Simulation summary

DFT (PBE) run on Sr2PbBaHF7 (space group Pm) finished: CBM effective mass = 0.95 m0
PBE+rVV10L run on Zr3Al, (111) film, about 8 Å thick, with Mg for the outermost Al finished: electronic density of states near the Fermi level (within about 0.2 eV) = 1.576 states/eV per atom
DFT (PBEsol) run on CuPt-ordered In0.5Ga0.5P, (11-20) surface, film thickness 8.0 Å finished: E_vac − E_VBM = 5.3 eV
DFT-LDA run on rock-salt lanthanum monoselenide (space group Fm-3m, no. 225), P_Se, 1-in-16 replacement finished: substitution energy = 0.6 eV